{"compound": "a-InGaZnO (In:Ga:Zn = 2:3:1)", "system": "O atom (bonded to 3 Ga; 3.34 Å from the defect) at interstitial H (charge -1; as H on metal; nearest metals Ga at 1.6 Å, In at 1.9 Å, Ga at 2.9 Å, In at 3.3 Å and Ga at 3.4 Å)", "method": "r2SCAN", "remark": "not checked against measurements; a learned potential made the glass; usually not the lowest form at this charge; includes a lasting rearrangement of the glass; without the cell's charged background, about 0.2 eV higher per unit of positive charge; with the core hole its sign may differ", "initial-state O 1s binding-energy shift (relative to its element's mean in the defect-free film) [eV]": 0.50, "initial-state O 1s binding-energy shift (relative to the same atom without the defect) [eV]": 0.03}